SiO2(101) (α-cristobalite, 4.9 single silanols/nm²), band of the Si-O stretch of OH bonded to Si (mixed with the motion of the slab's own bonds; the lower in wavenumber of 2 such; 3 modes per cell) at the reacting site after the step O-SiMe3* + MoO2Cl2 → O-MoO2Cl* + SiMe3Cl (earlier: SiMe3(NMe2) binds at O-H and loses NMe2 as HNMe2), 1.6 nm² cell by rev-vdW-DF2 (remark: the product may have lower forms) -> ⟨d⟩ of the stretching bonds 1.642 Å
hydroxylated α-Al2O3(0001), with 15.3 bridging OH per nm², band of the antisymmetric Al-O stretch of O bonded to three Al (one mode per cell) at the reacting site after the step O-SiMe3* + Al2Me6 → O-Al2Me5* + SiMe4 (earlier: SiMe3(NMe2) binds at O-H and loses NMe2 as HNMe2), 1.4 nm² cell by rev-vdW-DF2 (remark: the product may have lower forms) -> ⟨d⟩ of the stretching bonds 1.795 Å
clean Mo(110), band of the C-H stretch of CH3 bonded to three Mo (the higher in wavenumber of 2 such; one mode per cell) at the reacting site after the step Pt(MeCp)Me3 → Pt(MeCp)Me2* + Me*, 1.1 nm² cell by r2SCAN+rVV10 (remark: other bonds also changed, which the equation doesn't show; the product may have lower forms) -> ⟨d⟩ of the stretching bonds 1.101 Å, Cartesian spring constant between the bonded atoms along the internuclear axis 27.7 eV/Å²
β-phase Si3N4 (0001) surface with areal densities of 6.0 NH2/nm² and 6.0 NH/nm², band of the Si-N stretch of NH2 bonded to Si (mixed with the Si-N stretch of NH2 bonded to Hf and Si; 2 modes per cell) at the reacting site before the step N-HfCl2(NH2)* + NH3 → N-HfCl(NH2)2* + HCl (earlier: HfCl4 binds at N-H and loses Cl as HCl, then NH3 replaces the grafted group's Cl with NH2, releasing HCl), 1.5 nm² cell by GGA-PBEsol -> ⟨d⟩ of the stretching bonds 1.745 Å
OH-terminated amorphous InGaZnO4 (6.9 OH nm⁻²), band of the antisymmetric W-F stretch of F bonded to W (mixed with the W-O stretch of OH bonded to Ga and W; the lower in wavenumber of 2 such; one mode per cell) at the reacting site before the step O-WF5* + H2O → O-WF4(OH)* + HF (earlier: WF6 binds at O-H and loses F as HF), 1.2 nm² cell by GGA-PBEsol (remark: one small patch, and a learned potential made the glass) -> ⟨d⟩ of the stretching bonds 1.914 Å
hydroxylated monoclinic HfO2(-111), with 2.3 terminal OH and 2.3 bridging OH per nm², band of the antisymmetric Hf-O stretch of O bonded to three Hf and Ru (the higher in wavenumber of 2 such; one mode per cell) at the reacting site after the step O-H* + RuCp2 → O-Ru(C5H5)* + CpH, 1.3 nm² cell by rev-vdW-DF2 (remark: the product may have lower forms) -> ⟨d⟩ of the stretching bonds 2.138 Å
bare Ru(0001), band of the Zn-C stretch of CH2 bonded to C and Zn (one mode per cell) at the reacting site after the step ZnEt2 → ZnEt* + Et*, 1.0 nm² cell by rev-vdW-DF2 (remark: the product may have lower forms) -> ⟨d⟩ of the stretching bonds 1.975 Å